BiTeS2O (No. 129) by r²SCAN+rVV10 => DOS within ~0.2 eV of EF 0.159 states/eV per atom
NbW2Mo4 (Fmmm), (110) surface, 6.4 Å film by MVS => DOS within ~0.2 eV of EF 0.836 states/eV per atom
RuRh2Ga3(10-10) surface (No. 164), 7.3 Å thick by r2SCAN => DOS within ~0.2 eV of EF 0.512 states/eV per atom
Pt4NiCu5 (C2/m), (100) surface, 13.0 Å film by HSE06 => DOS within ~0.2 eV of EF 0.282 states/eV per atom, electron spin polarization in an energy window around EF -14.72 %, maximum local spin moment 1.410 μB
Hf3ZrC2N2(11-20) surface (No. 160), 8.1 Å thick by r2SCAN => DOS within ~0.2 eV of EF 0.294 states/eV per atom
BaRu2As2, (101)-oriented slab, approximately 8 Å thick, indexed in the ordered unit cell, with Sb on the outermost As sites by WC => DOS within ~0.2 eV of EF 1.010 states/eV per atom
Co8Al (No. 139) by PBEsol => DOS within ~0.2 eV of EF 0.992 states/eV per atom, electron spin polarization in an energy window around EF -57.96 %, maximum local spin moment 1.497 μB
NbWMo4 (Cmm2), (100) surface, 7.9 Å film by mBEEF => DOS within ~0.2 eV of EF 0.838 states/eV per atom
Nb2WCrC2 (P4mm) by LDA => DOS within ~0.2 eV of EF 0.550 states/eV per atom
Ca3IrAl3Si2(10-10) surface (No. 189), 11.8 Å thick by HISS+SOC => DOS within ~0.2 eV of EF 0.416 states/eV per atom
WPd4Au (Pmmm), (110) surface, 9.1 Å film by MS-PBEl => DOS within ~0.2 eV of EF 0.599 states/eV per atom
Y3C2(11-20) surface (No. 166), 5.4 Å thick by r²SCAN+SOC => DOS within ~0.2 eV of EF 0.312 states/eV per atom
AuCu5 (P-62m) by r²SCAN+SOC => DOS within ~0.2 eV of EF 0.304 states/eV per atom
Co3Ni(11-20) surface (No. 166), 6.1 Å thick by vdW-DF-C09 => DOS within ~0.2 eV of EF 1.277 states/eV per atom, electron spin polarization in an energy window around EF -68.37 %, maximum local spin moment 1.857 μB
Mn2Fe2PdNi3(110) surface (No. 123), 7.5 Å thick by PBEsol => DOS within ~0.2 eV of EF 0.871 states/eV per atom, electron spin polarization in an energy window around EF -39.77 %, maximum local spin moment 3.829 μB
D023 ZrAl3(100) surface (No. 139), 4.0 Å thick by PBEsol => DOS within ~0.2 eV of EF 0.654 states/eV per atom